Calculated properties

- bare α-Al2O3(0001), surface Al atom (bonded to 3 O, and to Cl of the adsorbate; 0.7 Å above the adsorbate-free surface's top heavy atom; one of 2 alike) beside reacted BCl3 (split into BCl2 (on Al and O) and Cl (on Al)), coverage 0.73 per nm²: r2SCAN+rVV10 (remark: other products may be lower) smallest bond length d(Al–O) 1.74 Å, longest Al–O bond length 1.86 Å, distance from surface Al to the bonded Cl atom of the adsorbate 2.12 Å